Relaxed structures from a DFT study of Cu on Si's site at the Si core of the Frank partial of vacancy type in SiC (P63mc)

They can include metastable forms and reference structures, such as a clean host or a free molecule. Learned potentials proposed many of the starting structures, and made any amorphous part.

The defect in the dipole's cell (C360CuSi359, charge -2, net moment 1 μB), relaxed in r2SCAN:
720
Lattice="15.9459 -19.0004 0.0069 16.0182 19.0004 0.1043 0 0 12.3107" pbc="T T T"
Si 19.471 -8.439 0.046
C 14.194 -6.485 0.046
C 19.476 -6.554 0.064
Si 15.98 -5.93 0.062
Si 21.232 -5.874 0.07
C 16.026 -4.06 0.092
C 21.238 -4.018 0.086
C 10.708 -3.705 0.063
Si 17.791 -3.44 0.095
Si 12.547 -3.335 0.094
Si 22.978 -3.345 0.083
C 17.864 -1.568 0.124
C 23.083 -1.494 0.098
Si 16.129 -0.936 0.138
Si 21.336 -0.932 0.133
C 28.141 -0.398 0.142
C 8.988 2.864 0.117
C 14.296 3.41 0.148
C 19.511 3.413 0.122
Si 10.734 3.746 0.147
Si 21.28 3.958 0.113
Si 16.038 4.055 0.133
C 10.689 5.605 0.111
Si 7.117 5.746 0.065
C 21.288 5.831 0.088
C 16.013 5.928 0.11
Si 12.459 6.377 0.112
Si 17.777 6.565 0.101
C 7.128 7.653 0.064
C 12.469 8.254 0.094
C 17.77 8.459 0.084
Si 10.661 8.687 0.086
Si 15.994 9.077 0.087
C 10.663 10.567 0.068
C 12.688 -1.509 0.172
Si 10.979 -0.869 0.225
C 16.122 0.928 0.161
C 21.355 0.907 0.187
Si 19.586 1.542 0.157
Si 14.39 1.55 0.187
C 11.041 0.919 0.283
Si 9.221 1.024 0.393
Si 6.351 0.229 1.226
C 7.998 -3.317 1.407
Si 4.456 -2.308 1.425
C 4.494 -0.359 1.353
Si 0.789 0.315 1.448
C 16.782 -16.757 1.481
C 18.618 -14.203 1.524
C 13.238 -14.032 1.512
Si 15.031 -13.491 1.521
Si 20.404 -13.521 1.549
C 15.045 -11.567 1.546
C 9.729 -11.082 1.53
Si 13.289 -10.817 1.542
C 7.945 -8.384 1.504
Si 11.515 -8.144 1.541
C 6.166 -5.675 1.48
Si 7.97 -5.224 1.464
C 2.632 -2.906 1.457
C 25.331 0.414 1.489
Si 27.25 0.469 1.548
C 6.349 2.285 1.481
Si 2.658 2.873 1.476
C 20.402 -11.59 1.574
Si 18.607 -11 1.563
C 18.597 -9.1 1.579
C 13.268 -8.923 1.557
C 23.926 -8.748 1.602
Si 16.829 -8.458 1.575
Si 22.119 -8.309 1.595
C 16.841 -6.569 1.598
C 22.116 -6.445 1.607
C 11.519 -6.26 1.556
Si 18.608 -5.94 1.606
Si 13.338 -5.83 1.588
Si 23.869 -5.718 1.609
C 18.639 -4.069 1.629
C 13.395 -3.981 1.629
C 23.843 -3.91 1.613
Si 15.18 -3.417 1.636
Si 20.39 -3.409 1.63
Si 9.816 -3.01 1.605
Si 25.486 -2.965 1.602
C 29.126 -2.968 1.608
Si 24.212 -1.094 1.56
C 30.918 -0.316 1.579
C 27.381 2.526 1.585
Si 29.189 3.017 1.592
Si 8.036 3.307 1.63
Si 23.903 3.773 1.596
C 8.029 5.217 1.616
C 23.941 5.638 1.602
C 18.647 5.925 1.639
Si 25.757 6.02 1.624
Si 9.778 6.098 1.642
Si 15.128 6.535 1.646
Si 20.426 6.492 1.627
C 9.799 7.981 1.627
Si 7.983 8.375 1.605
C 15.124 8.421 1.629
C 20.421 8.381 1.615
Si 23.995 8.723 1.614
Si 13.33 8.945 1.629
Si 18.66 9.07 1.619
C 13.319 10.842 1.613
C 18.644 10.97 1.607
Si 11.51 11.31 1.604
Si 22.203 11.413 1.603
Si 16.86 11.63 1.608
C 11.494 13.225 1.594
C 16.845 13.549 1.594
Si 13.225 14.088 1.602
Si 18.639 14.171 1.584
Si 14.976 16.746 1.582
C 15.272 -1.554 1.677
C 20.467 -1.55 1.662
Si 13.548 -0.915 1.707
Si 18.723 -0.939 1.666
C 13.566 0.927 1.737
C 18.706 0.925 1.683
Si 16.969 1.56 1.689
C 11.68 3.322 1.697
C 22.11 3.346 1.66
C 16.902 3.437 1.67
Si 13.412 3.99 1.683
Si 18.655 4.046 1.66
C 13.373 5.841 1.653
C 9.949 -1.178 1.794
Si 11.828 1.507 1.795
Si 22.213 1.486 1.811
C 8.763 -0.069 2.042
C 7.283 -0.56 2.609
Si 7.179 -2.511 2.901
Si 3.565 0.302 2.929
C 14.05 -16.695 3.027
Si 15.871 -16.104 3.028
Si 8.848 -7.848 3.043
C 8.833 -5.947 3.02
Si 5.313 -4.949 3.012
C 5.348 -3.005 2.973
C 1.728 -0.328 2.974
Si 24.456 1.256 2.971
C 3.587 2.235 3.006
Si 5.401 2.906 3.029
C 15.916 -14.174 3.056
Si 17.711 -13.56 3.067
Si 12.384 -13.298 3.055
C 17.718 -11.639 3.095
C 12.386 -11.377 3.075
Si 15.942 -10.971 3.09
Si 21.264 -10.888 3.122
Si 10.638 -10.564 3.068
C 15.936 -9.073 3.108
C 21.252 -9.001 3.129
C 10.603 -8.67 3.075
Si 14.178 -8.363 3.102
Si 19.473 -8.437 3.124
Si 24.801 -8.041 3.145
C 19.479 -6.55 3.142
C 14.195 -6.485 3.125
C 24.803 -6.177 3.146
Si 15.981 -5.929 3.14
Si 21.236 -5.867 3.147
Si 10.661 -5.57 3.094
Si 26.522 -5.254 3.143
C 10.708 -3.705 3.14
Si 22.992 -3.315 3.143
C 26.491 -3.329 3.141
Si 28.173 -2.331 3.134
C 23.15 -1.422 3.129
C 28.098 -0.276 3.135
Si 29.971 0.344 3.117
C 24.721 3.089 3.117
Si 26.557 3.313 3.13
C 5.383 4.87 3.081
Si 7.117 5.745 3.143
Si 23.082 6.318 3.144
C 7.128 7.652 3.142
C 23.078 8.2 3.15
C 10.666 10.563 3.146
C 21.305 10.843 3.143
C 15.977 10.975 3.15
Si 19.54 11.582 3.143
C 14.153 13.482 3.142
C 19.531 13.503 3.126
Si 15.931 14.184 3.133
C 15.913 16.109 3.12
Si 17.729 16.747 3.1
C 16.026 -4.059 3.17
C 21.249 -4.004 3.162
Si 17.791 -3.438 3.172
Si 12.547 -3.334 3.172
C 17.863 -1.566 3.201
C 12.688 -1.509 3.249
Si 16.129 -0.934 3.215
Si 21.351 -0.908 3.196
C 16.126 0.93 3.233
Si 19.536 1.544 3.24
C 8.988 2.864 3.194
C 14.295 3.41 3.224
C 19.495 3.418 3.201
Si 10.734 3.746 3.224
Si 21.262 3.973 3.192
Si 16.037 4.054 3.208
C 26.607 5.253 3.153
C 10.69 5.604 3.189
C 21.28 5.843 3.169
C 16.013 5.928 3.186
Si 12.46 6.375 3.189
Si 17.776 6.565 3.176
C 12.47 8.252 3.171
C 17.771 8.458 3.161
Si 10.663 8.684 3.163
Si 21.324 8.949 3.152
Si 15.995 9.075 3.164
Si 14.177 11.551 3.151
Si 10.978 -0.869 3.302
C 21.242 0.912 3.284
Si 14.392 1.55 3.262
C 11.041 0.919 3.36
Si 9.221 1.024 3.47
Si 6.353 0.229 4.303
C 4.497 -0.359 4.431
Si 7.97 -5.224 4.542
C 7.998 -3.317 4.485
C 2.633 -2.906 4.534
Si 4.457 -2.308 4.503
Si 0.79 0.318 4.526
C 25.303 0.453 4.543
C 16.786 -16.756 4.562
C 18.619 -14.202 4.603
C 13.237 -14.035 4.591
Si 15.031 -13.491 4.599
Si 20.405 -13.521 4.627
C 15.044 -11.569 4.624
C 9.732 -11.095 4.601
Si 18.607 -10.999 4.64
Si 13.286 -10.822 4.618
C 13.267 -8.926 4.633
C 7.946 -8.385 4.58
Si 11.515 -8.142 4.618
C 11.52 -6.26 4.633
C 6.166 -5.676 4.557
Si 24.224 -1.081 4.649
Si 27.205 0.518 4.643
C 6.349 2.285 4.559
Si 2.661 2.873 4.555
C 20.402 -11.591 4.652
C 18.598 -9.099 4.657
C 23.925 -8.752 4.681
Si 16.829 -8.458 4.653
Si 22.119 -8.308 4.672
C 16.842 -6.568 4.675
C 22.117 -6.443 4.683
Si 18.609 -5.938 4.683
Si 13.338 -5.829 4.665
Si 23.868 -5.711 4.681
C 18.641 -4.067 4.705
C 13.395 -3.98 4.707
C 23.841 -3.895 4.681
Si 15.179 -3.417 4.713
Si 20.395 -3.406 4.705
Si 9.816 -3.01 4.683
Si 25.49 -2.962 4.681
C 29.116 -2.941 4.677
C 20.482 -1.549 4.729
Si 18.727 -0.937 4.739
C 30.907 -0.311 4.655
C 27.377 2.521 4.67
Si 29.19 3.019 4.675
Si 8.037 3.307 4.708
C 16.894 3.438 4.749
C 22.1 3.35 4.73
Si 23.889 3.781 4.663
Si 18.645 4.05 4.736
C 8.03 5.217 4.694
C 23.937 5.642 4.677
C 13.374 5.84 4.731
C 18.642 5.928 4.718
Si 25.759 5.998 4.691
Si 9.778 6.098 4.72
Si 15.129 6.535 4.724
Si 20.419 6.503 4.704
C 9.799 7.981 4.705
Si 7.983 8.373 4.684
C 15.125 8.42 4.707
C 20.418 8.388 4.693
Si 23.996 8.721 4.689
Si 13.331 8.942 4.707
Si 18.658 9.072 4.697
C 13.32 10.838 4.691
C 18.643 10.972 4.685
Si 11.512 11.304 4.685
Si 22.203 11.412 4.68
Si 16.86 11.63 4.686
C 11.498 13.217 4.677
C 16.846 13.549 4.673
Si 13.222 14.091 4.677
Si 18.64 14.171 4.662
Si 14.976 16.752 4.658
C 15.269 -1.553 4.753
Si 13.546 -0.914 4.784
C 13.567 0.928 4.813
C 18.681 0.925 4.773
Si 22.21 1.483 4.829
Si 16.955 1.56 4.774
C 11.68 3.322 4.774
Si 13.412 3.99 4.761
C 9.949 -1.178 4.872
Si 11.828 1.507 4.872
C 8.764 -0.069 5.12
C 7.284 -0.56 5.687
Si 7.18 -2.511 5.979
C 1.729 -0.328 6.049
Si 3.565 0.302 6.005
Si 24.484 1.252 6.038
C 14.045 -16.694 6.107
Si 15.869 -16.105 6.108
C 15.915 -14.174 6.134
Si 17.71 -13.56 6.145
Si 12.382 -13.299 6.134
Si 10.638 -10.564 6.141
C 10.602 -8.67 6.149
Si 8.848 -7.849 6.12
C 8.833 -5.948 6.098
Si 5.313 -4.949 6.089
C 5.348 -3.005 6.051
C 3.588 2.235 6.085
Si 5.401 2.906 6.107
C 17.718 -11.639 6.173
C 12.385 -11.378 6.153
Si 15.941 -10.972 6.168
Si 21.265 -10.888 6.199
C 15.935 -9.074 6.185
C 21.252 -9.001 6.206
Si 14.178 -8.365 6.178
Si 19.473 -8.437 6.201
Si 24.801 -8.041 6.22
C 19.479 -6.551 6.22
C 14.194 -6.486 6.201
C 24.803 -6.176 6.217
Si 15.98 -5.93 6.216
Si 21.236 -5.869 6.223
Si 10.661 -5.57 6.172
Si 26.522 -5.254 6.223
C 16.025 -4.06 6.247
C 21.248 -4.007 6.237
C 10.708 -3.705 6.218
Si 17.789 -3.439 6.248
Si 12.547 -3.334 6.25
Si 22.991 -3.318 6.218
C 26.489 -3.33 6.22
Si 28.165 -2.322 6.216
C 23.146 -1.427 6.204
C 28.067 -0.272 6.194
Si 29.961 0.345 6.201
C 24.709 3.093 6.192
Si 26.55 3.314 6.214
C 5.384 4.87 6.159
C 26.604 5.253 6.229
Si 7.117 5.745 6.221
C 21.275 5.851 6.242
Si 23.076 6.33 6.215
C 7.128 7.652 6.22
C 23.076 8.208 6.224
C 12.47 8.252 6.25
C 17.771 8.46 6.24
Si 10.663 8.685 6.242
Si 21.323 8.952 6.23
Si 15.994 9.076 6.243
C 10.666 10.564 6.226
C 21.304 10.845 6.222
C 15.976 10.977 6.228
Si 14.176 11.554 6.227
Si 19.539 11.583 6.221
C 14.151 13.488 6.216
C 19.531 13.503 6.204
Si 15.93 14.186 6.209
C 15.911 16.11 6.194
Si 17.729 16.748 6.177
C 17.858 -1.568 6.272
C 12.689 -1.509 6.327
Si 16.125 -0.934 6.291
Si 21.351 -0.912 6.267
C 16.117 0.93 6.316
C 21.26 0.913 6.344
Si 19.536 1.545 6.31
Si 14.387 1.551 6.342
C 8.989 2.864 6.272
C 14.294 3.41 6.304
C 19.489 3.419 6.276
Si 10.734 3.746 6.303
Si 21.25 3.985 6.255
Si 16.035 4.055 6.288
C 10.69 5.604 6.267
C 16.012 5.929 6.266
Si 12.46 6.375 6.267
Si 17.776 6.567 6.256
Si 10.979 -0.869 6.38
C 11.043 0.92 6.438
Si 9.222 1.024 6.548
Si 6.352 0.229 7.381
C 4.495 -0.359 7.509
C 16.783 -16.756 7.64
C 6.166 -5.675 7.635
Si 7.97 -5.224 7.619
C 7.999 -3.317 7.563
C 2.632 -2.905 7.612
Si 4.456 -2.308 7.581
Si 0.786 0.316 7.6
C 6.349 2.285 7.637
Si 2.658 2.873 7.634
C 18.618 -14.202 7.68
C 13.232 -14.034 7.67
Si 15.027 -13.492 7.678
Si 20.404 -13.521 7.705
C 15.043 -11.569 7.701
C 20.402 -11.59 7.73
C 9.729 -11.081 7.674
Si 18.607 -11 7.718
Si 13.286 -10.821 7.696
C 18.597 -9.1 7.734
C 13.266 -8.925 7.71
Si 16.828 -8.459 7.73
C 7.944 -8.384 7.659
Si 22.119 -8.309 7.749
Si 11.514 -8.144 7.695
C 11.519 -6.26 7.711
Si 13.338 -5.83 7.742
C 29.117 -2.945 7.749
Si 24.204 -1.106 7.734
C 30.915 -0.31 7.727
C 25.28 0.437 7.662
Si 23.875 3.818 7.721
C 23.931 5.665 7.744
C 16.845 13.55 7.749
Si 18.639 14.171 7.74
Si 14.973 16.756 7.733
C 23.926 -8.748 7.759
C 16.84 -6.569 7.752
C 22.116 -6.445 7.76
Si 18.607 -5.941 7.761
Si 23.869 -5.718 7.755
C 18.636 -4.07 7.782
C 13.395 -3.98 7.784
C 23.843 -3.909 7.751
Si 15.18 -3.417 7.791
Si 20.387 -3.412 7.777
Si 9.816 -3.01 7.761
Si 25.488 -2.966 7.762
C 15.272 -1.553 7.832
C 20.456 -1.556 7.788
Si 18.714 -0.938 7.809
Si 27.213 0.51 7.781
C 18.682 0.926 7.847
C 27.367 2.524 7.75
Si 29.18 3.018 7.757
Si 8.037 3.307 7.786
C 16.897 3.438 7.829
C 22.084 3.375 7.793
Si 13.412 3.99 7.84
Si 18.649 4.05 7.817
C 8.03 5.217 7.772
C 13.373 5.841 7.81
C 18.644 5.928 7.798
Si 25.754 6.02 7.761
Si 9.778 6.098 7.798
Si 15.129 6.536 7.803
Si 20.423 6.499 7.786
C 9.799 7.981 7.783
Si 7.984 8.375 7.762
C 15.124 8.421 7.785
C 20.421 8.386 7.774
Si 23.994 8.723 7.766
Si 13.33 8.945 7.785
Si 18.659 9.072 7.776
C 13.318 10.843 7.769
C 18.644 10.971 7.763
Si 11.51 11.312 7.766
Si 22.203 11.413 7.759
Si 16.86 11.631 7.763
C 11.493 13.229 7.761
Si 13.221 14.099 7.753
C 9.949 -1.178 7.949
Si 13.548 -0.914 7.864
C 13.566 0.928 7.894
Si 22.154 1.519 7.891
Si 16.954 1.561 7.851
C 11.68 3.322 7.853
Si 11.828 1.507 7.952
C 8.764 -0.069 8.197
C 7.283 -0.561 8.765
Si 24.323 1.343 8.973
C 5.347 -3.005 9.129
Si 7.179 -2.511 9.057
C 1.724 -0.328 9.127
Si 3.561 0.302 9.083
C 14.035 -16.698 9.183
Si 15.858 -16.108 9.186
C 15.913 -14.175 9.212
Si 17.708 -13.561 9.223
Si 12.376 -13.292 9.211
C 17.718 -11.639 9.25
C 12.386 -11.372 9.231
Si 15.942 -10.971 9.245
Si 10.637 -10.564 9.219
C 10.601 -8.67 9.228
Si 8.847 -7.848 9.198
C 8.833 -5.947 9.176
Si 10.66 -5.57 9.249
Si 5.313 -4.949 9.167
C 23.069 -1.492 9.235
C 28.129 -0.311 9.232
C 3.586 2.235 9.162
Si 5.4 2.906 9.185
C 24.694 3.127 9.235
C 5.383 4.87 9.236
Si 21.264 -10.886 9.278
C 15.935 -9.073 9.262
C 21.252 -8.998 9.285
Si 14.178 -8.363 9.255
Si 19.471 -8.44 9.279
Si 24.8 -8.033 9.302
C 19.475 -6.555 9.298
C 14.194 -6.485 9.278
C 24.801 -6.163 9.3
Si 15.98 -5.93 9.294
Si 21.23 -5.875 9.3
Si 26.518 -5.23 9.308
C 16.026 -4.06 9.325
C 21.235 -4.018 9.313
C 10.708 -3.705 9.296
Si 17.791 -3.439 9.327
Si 12.547 -3.335 9.327
Si 22.972 -3.345 9.279
C 26.483 -3.292 9.307
Si 28.178 -2.276 9.29
Si 21.311 -0.932 9.322
Si 29.93 0.332 9.272
C 8.988 2.864 9.35
Si 26.534 3.358 9.272
Si 21.266 3.973 9.344
C 26.591 5.288 9.289
C 10.689 5.605 9.345
Si 7.117 5.746 9.299
C 21.283 5.841 9.33
C 16.013 5.928 9.344
Si 23.082 6.322 9.302
Si 12.459 6.377 9.345
Si 17.777 6.566 9.335
C 7.128 7.653 9.298
C 23.079 8.203 9.307
C 12.469 8.254 9.327
C 17.771 8.459 9.319
Si 10.661 8.687 9.319
Si 21.325 8.95 9.31
Si 15.994 9.077 9.32
C 10.664 10.567 9.304
C 21.305 10.844 9.3
C 15.976 10.978 9.305
Si 14.175 11.558 9.304
Si 19.54 11.583 9.299
C 14.151 13.491 9.292
C 19.531 13.503 9.281
Si 15.929 14.188 9.286
C 15.91 16.111 9.271
Si 17.726 16.748 9.254
C 17.864 -1.567 9.354
C 12.689 -1.509 9.405
Si 16.129 -0.935 9.371
C 16.125 0.93 9.398
C 21.245 0.903 9.408
Si 19.529 1.544 9.388
Si 14.391 1.55 9.422
C 14.296 3.41 9.382
C 19.499 3.417 9.359
Si 10.734 3.746 9.38
Si 16.038 4.054 9.368
Si 10.979 -0.869 9.458
C 11.042 0.919 9.516
Si 9.221 1.024 9.626
Si 6.351 0.229 10.459
C 7.998 -3.317 10.64
C 4.494 -0.359 10.586
C 16.78 -16.758 10.715
C 13.235 -14.022 10.747
C 7.945 -8.384 10.737
C 6.166 -5.675 10.713
Si 7.97 -5.224 10.697
C 2.631 -2.906 10.689
Si 4.455 -2.308 10.658
Si 0.778 0.314 10.678
C 23.997 0.753 10.745
C 6.349 2.284 10.714
Si 2.656 2.872 10.71
C 18.617 -14.203 10.757
Si 15.028 -13.489 10.754
Si 20.403 -13.521 10.782
C 15.045 -11.565 10.779
C 20.401 -11.591 10.807
C 9.729 -11.084 10.756
Si 18.606 -11.001 10.795
Si 13.289 -10.816 10.772
C 18.596 -9.101 10.812
C 13.267 -8.922 10.787
C 23.926 -8.748 10.836
Si 16.828 -8.459 10.808
Si 22.122 -8.301 10.828
Si 11.514 -8.143 10.773
C 16.84 -6.569 10.83
C 22.122 -6.431 10.839
C 11.519 -6.26 10.789
Si 18.607 -5.941 10.839
Si 13.338 -5.83 10.82
Si 23.877 -5.684 10.836
C 23.852 -3.853 10.835
Si 9.816 -3.01 10.838
Si 25.491 -2.855 10.836
C 29.117 -2.941 10.83
Si 23.955 -1.072 10.812
C 30.904 -0.317 10.804
C 27.312 2.707 10.81
Si 29.154 3.016 10.821
Si 23.91 3.777 10.822
C 8.029 5.217 10.85
C 23.939 5.636 10.837
Si 25.757 6.017 10.845
Si 7.983 8.376 10.839
Si 23.995 8.723 10.847
C 13.319 10.843 10.845
C 18.644 10.971 10.84
Si 11.51 11.313 10.84
Si 22.203 11.413 10.837
Si 16.86 11.631 10.841
C 11.496 13.226 10.832
C 16.845 13.55 10.827
Si 13.22 14.104 10.829
Si 18.639 14.171 10.817
Si 14.97 16.752 10.811
C 18.639 -4.069 10.861
C 13.395 -3.981 10.862
Si 15.18 -3.418 10.869
Si 20.392 -3.413 10.861
C 15.272 -1.554 10.91
C 20.473 -1.552 10.886
Si 13.548 -0.915 10.941
Si 18.724 -0.941 10.897
Cu 27.274 0.661 10.944
C 18.701 0.924 10.936
Si 22.185 1.448 10.926
Si 16.966 1.559 10.935
Si 8.036 3.307 10.863
C 11.68 3.322 10.93
C 22.129 3.31 10.878
C 16.902 3.436 10.908
Si 13.412 3.99 10.917
Si 18.654 4.047 10.897
C 13.373 5.841 10.887
C 18.647 5.926 10.876
Si 9.777 6.099 10.876
Si 15.128 6.536 10.88
Si 20.425 6.496 10.866
C 9.798 7.982 10.86
C 15.124 8.422 10.862
C 20.421 8.384 10.852
Si 13.33 8.946 10.862
Si 18.66 9.071 10.854
C 9.949 -1.178 11.027
C 13.566 0.927 10.971
Si 11.828 1.507 11.029
C 8.763 -0.069 11.275
C 7.283 -0.561 11.842
Si 7.179 -2.511 12.134
Si 5.312 -4.949 12.245
C 5.347 -3.005 12.206
C 1.724 -0.329 12.204
Si 3.561 0.301 12.16
Si 25.076 1.296 12.153
C 3.586 2.235 12.239
C 14.028 -16.707 12.253
Si 15.856 -16.112 12.256
C 15.912 -14.177 12.288
Si 17.708 -13.562 12.3
Si 12.391 -13.278 12.29
C 17.717 -11.64 12.328
C 12.392 -11.363 12.309
Si 15.942 -10.97 12.322
Si 10.638 -10.565 12.3
C 15.935 -9.073 12.341
C 10.602 -8.67 12.307
Si 14.178 -8.363 12.334
Si 8.848 -7.848 12.276
C 8.833 -5.947 12.254
Si 10.66 -5.57 12.327
Si 29.942 0.312 12.349
Si 5.4 2.906 12.262
C 5.383 4.87 12.314
Si 17.727 16.747 12.332
Si 21.264 -10.886 12.354
C 21.252 -8.998 12.36
Si 24.8 -8.033 12.374
C 24.8 -6.164 12.373
Si 26.516 -5.235 12.37
C 26.481 -3.304 12.366
Si 28.182 -2.317 12.385
C 24.741 3.099 12.364
Si 26.581 3.413 12.369
C 26.607 5.315 12.402
Si 23.086 6.318 12.381
C 23.08 8.2 12.384
Si 21.326 8.949 12.387
C 21.306 10.843 12.377
C 15.976 10.977 12.383
Si 14.176 11.556 12.381
Si 19.54 11.582 12.376
C 14.151 13.489 12.37
C 19.531 13.503 12.359
Si 15.929 14.186 12.364
C 15.911 16.109 12.351
